We ran HSE06 on F on O's site next to a vacancy of Al in α-Al2O3 in R-3c (charge 0, spin 1, about C1 symmetry, nucleus: Al with 6 O at 1.85 to 1.99 Å, 1.86 Å from the atom with the most spin) and found that its e²qQ/h of ²⁷Al is -2.11 MHz, its η_EFG is 0.57, its net spin within the atom's Voronoi cell is -0.004 electrons, its PAW-sphere s spin population of the atom is -0.002 electrons and its p-projected spin magnetization within the atom's PAW sphere is -0.004 electrons.
When the Va_{N}-O_{N} associate in 2H-aluminum nitride (charge +1, spin 1/2, about Cs symmetry, nucleus: Al with 2 N at 1.88 Å and 1 O at 1.99 Å, with the most spin) is calculated with HSE06, the e²qQ/h of ²⁷Al is 15.5 MHz, the η_EFG is 0.01, the net spin within the atom's Voronoi cell is 0.229 electrons, the PAW-sphere s spin population of the atom is 0.044 electrons, the p-projected spin magnetization within the atom's PAW sphere is 0.047 electrons and the d contribution to the site's PAW-sphere spin magnetisation is 0.006 electrons.